Simulation summary

r2SCAN+rVV10 run on Ag2CdGeS4 (space group Pc) finished: G = 14 GPa, Young modulus = 40 GPa
HSE06 run on O4SiZr (space group I41/amd) finished: calculated smallest direct gap = 6.79 eV, calculated band-gap energy (incl. SOC) = 6.49 eV [observed: band gap 6.5 eV (body-centred tetragonal, approximate)]
r2SCAN, against HSE06's band edges run on beta-N4Si3 (space group P63/m), interstitial Be (Be_i) finished: donor ionization energy ΔE_D from the conduction band edge = 1.33 eV, acceptor ionization energy ΔE_A from the valence band edge = 4.91 eV, deepest defect level measured from the nearest band edge = 2.85 eV
r2SCAN+rVV10 run on CuRa (space group P63/mmc), (0001) surface plane finished: work function Φ = 2.55 eV
the study of adsorption in HSE06+D4 (starting from r2SCAN's structures) run on CdGeP2 chalcopyrite, (110) surface plane finished: adsorption energy E_ads of CO calculated using HSE06 with the D4 dispersion correction = -0.36 eV
r2SCAN run on Ga4Mg8Sr (space group I4/mmm), interstitial C (C_i) finished: binding energy for single-C insertion = -1.45 eV, lattice volume expansion due to a single carbon interstitial = 5.2 Å³, ΔM_tot of the cell on adding one C atom = 0.00 μ_B
learned potential, on a structure that it relaxed and DFT didn't run on Ba2O13Ti6 (space group C2/m), (100) surface plane finished: MLIP adsorption energy of H (MLIP-relaxed structure, no DFT relaxation) = -0.89 eV, MLIP adsorption energy of Cl (MLIP-relaxed structure, no DFT relaxation) = -3.33 eV, hydrogen adsorption energy minus chlorine adsorption energy from a machine-learning force field (MLFF), on an MLFF-optimised structure not optimised by DFT = 2.44 eV
band alignment in G0W0 (on r2SCAN's bands) run on GaNaTe2 (space group I4/mcm), (110) surface plane (remark: about 0.6 eV less on a face of like energy) finished: G₀W₀ minimum band-edge margin for overall water splitting at neutral pH on the lowest-energy surface = -0.51 eV
r2SCAN run on Fe3Ge2 (space group R-3m) finished: bulk modulus B_0 = 123 GPa
r2SCAN run on RbSe3Tl (space group P21/c), (120) surface plane finished: specific surface energy = 0.12 J/m^2
r2SCAN run on NTi3Zn2 (space group P4132), (111) surface plane finished: specific surface energy = 2.09 J/m^2
HSE06, on the structure from r2SCAN run on CoNd2NiO6 (space group P21/c) finished: optical dielectric constant = 7.72